Computed values

At the r2SCAN level, an unsupported 0.42-nm-thick nanosheet with (101) faces, made of iridium monosilicide (#62) (6 atomic layers, both faces Ir-terminated and cut 0.21 Å above the next Si layer) (remark: partly reconstructed from the ideal cut) shows a relaxed interlayer spacing (layers 1 and 2 from the top, negative as they have swapped) of -0.581 Å, a relaxed interlayer spacing (layers 2 and 3 from the top) of 0.434 Å and a relaxed interlayer spacing (layers 3 and 4 from the top) of 1.922 Å.
At the RPBE level, host Hf-O bond close to the interface of an amorphous HfO2 film on amorphous SiO2 (2.1 Å into the amorphous HfO2 from interface 1, total charge 0, reaction: among the atoms of Hf-O + H2O, a step that breaks Hf-O, Hf-O, Hf-O and O-H and forms Hf-O, Hf-O, Hf-O, Hf-O, Hf-O and O-H) (remark: one path at one site in one model; a more direct path may be much lower; not checked against measurements) shows a forward barrier of 2.00 eV and a reverse barrier of 0.42 eV.
At the ωB97M-V/SMD//B3LYP-D4 level, the second intermediate in the aqueous cleavage of the Ge-Si bond of Ge(OSiH3)2(SiH3)-SiH3 (a cluster model of SiGe under its native oxide) by OH⁻ (3 further explicit waters, etchant at 1 mol/L, associative path; at this point: with the bond broken and a new group on the center) shows an intrinsic atomic orbital charge on the central Ge of 1.30 e and an intrinsic atomic orbital charge on the leaving Si of -0.27 e.
According to PBEsol, (Gd,Ga):Hf0.5Zr0.5O2, tetragonal P42/nmc, 3.12% Gd plus 3.12% Ga cation-site substitution with compensating vacancies on 1.56% of O sites (stress-free, one quasi-random Hf15Zr15GdGaO63 cell) (remark: the same calculation in r2SCAN+rVV10 missed its lab check) has an energy relative to the polar Pca21 phase of 12.8 meV per formula unit.
At the RPBE + dilute-defect thermodynamics level, NiAl3 (#62) (0.2 at.% excess Al) (remark: the same calculation in r2SCAN missed its lab check on diffusion in compounds; a lower path may exist) shows an effective activation energy at 300 °C of diffusion by the Al antisite-vacancy pair, formation plus migration (along b) of 2.12 eV and an effective activation energy at 300 °C of diffusion by the Ni antisite-vacancy pair, formation plus migration (along b) of 4.77 eV.
According to r2SCAN+rVV10, GeH4 adsorbed on the fluorinated wurtzite ZnO(10-10) surface with a surface F density of 11.9 nm⁻² (coverage 0.75 per nm², intact) (remark: not checked against measurements; the surface is metastable, as it has a lower form) has an adsorption energy (negative if bound) of -0.38 eV.
According to HSE06, Zn_Ga in wurtzite gallium nitride (#186) (charge 0, spin 1/2, about Cs symmetry, nucleus: Ga with 4 N at 1.93 to 1.96 Å, 4.62 Å from the atom with the most spin, mean of 2 alike) (remark: the isotropic part lacks core polarization) has a principal ⁶⁹Ga hyperfine value (smallest in size) of -17.0 MHz, a principal ⁶⁹Ga hyperfine value (middle in size) of -20.5 MHz and a principal ⁶⁹Ga hyperfine value (largest in size) of -20.7 MHz.
According to HSE06, Sn_Si-Al_Si in diamond cubic silicon (#227) (in its lowest form at each charge) (remark: the pair may not be bound) has a change in formation energy at a hydrostatic volume change of -1.5% (charge -1, Fermi level at the valence band top) of 153 meV, a change in formation energy at a hydrostatic volume change of +1.5% (charge -1, Fermi level at the valence band top) of -150 meV, a change in formation energy at -2% biaxial strain in the (001) plane in the most favourable orientation (charge -1, Fermi level at the valence band top) of 154 meV, a change in formation energy at +2% biaxial strain in the (001) plane in the most favourable orientation (charge -1, Fermi level at the valence band top) of -426 meV, a change in formation energy at -1% strain under uniaxial stress along [110] in the most favourable orientation (charge -1, Fermi level at the valence band top) of -18 meV and a change in formation energy at +1% strain under uniaxial stress along [110] in the most favourable orientation (charge -1, Fermi level at the valence band top) of -102 meV.
At the r2SCAN+rVV10 level, HfO2 (polar orthorhombic, No. 29) doped with Al and Nb on 6.25% and 6.25% of the cation sites respectively ((001) film at 0% biaxial strain, one quasi-random Hf28Al2Nb2O64 cell) shows a volume per cation site of 32.72 Å³, a mean polar displacement of the anions from their fluorite sites of 0.258 Å and a mean in-plane stress (positive if tensile) of 0.0 GPa.
According to r2SCAN-D4//ωB97X-D3(BJ), the gas-phase dissociative ionization e⁻ + SnH2(NHMe2) → SnH2 + HNMe2⁺ + 2 e⁻ (remark: not checked against measurements) has a thermochemical threshold energy at 0 K of 9.06 eV.
According to transition-state theory on r2SCAN+rVV10, the reaction Sb (second layer) + Ge (top layer) → Sb (top layer) + Ge (second layer) (direct exchange between the top two layers; the two bonded atoms swap places directly, with no adatom or vacancy to help) on clean Si(001)-(2×1) surface with Ge as the topmost atomic layer (2.36 nm² cell) (remark: not checked against measurements) has a log10 of the rate constant of crossing the barrier in s⁻¹ (400 °C) of 5.0, a log10 of the rate constant of crossing the barrier in s⁻¹ (600 °C) of 6.9, a log10 of the rate constant of crossing the barrier in s⁻¹ (800 °C) of 8.2 and a log10 of the rate constant of crossing the barrier in s⁻¹ (1000 °C) of 9.0.
At the rev-vdW-DF2 level, Al(EtCp)(CH3) adsorbed on Al/Ir-terminated IrAl(110) (remark: this method missed its lab check) shows a formation energy (against Al(s), CH4(g) and H2(g)) of 4.33 eV.